DFT results

formula, symmetry, case, method, remark, net magnetic moment μ [μB per atom], measured
DyZnPO, R-3m, -, PBEsol, -, 1.23, -
alpha-Sr2CrO4, I4/mmm, -, revPBE, -, 0.29, -
Mn6SnGe, P4/mmm, +1.5% uniaxial strain parallel to [100], PBE, not the ground state, 1.61, -
VSe2, -, freestanding sheet, PBE, doubtful, 0.20, -
NaMnTi3O8, Cm, -, r2SCAN, -, 0.31, -
Hf3VO8, Amm2, constrained to the Hf3SnO8 lattice, PBE, -, 0.08, -
AgCrS2, R3m, "+2% uniaxial strain along [0001], other dimensions held", r2SCAN, -, 0.75, -
Cr2P2VO8, P2_1/c, -, PBE+U, -, 0.00, -
W3MnCo4P4, Pm, "+1.6% biaxial strain parallel to (010), zero out-of-plane strain", PBEsol, -, 0.32, -
CuCoW2O8, C2/c, -, PBE+U, -, 0.00, -
Fe2PtPd5, P4/mmm, -, PBEsol, -, 1.07, -
CoPdCu, P-3m1, -1.5% biaxial strain in the (0001) plane, PBEsol, -, 0.64, -
AlVTe4, -, freestanding sheet, PBE, not the ground state, 0.17, -
Ag2CoCrO4, C2/m, -, PBE+U, -, 0.38, -
rutile FeF2, P4_2/mnm, +1% (001) biaxial strain, PBEsol, -, 0.00, "FeF2 (amorphous): saturation moment per atom 1.3 μB (film, approximate; saturated at high field, below 21 K, magnetization)"
Cs3V2CrF12, Amm2, -, PBEsol, -, 0.39, -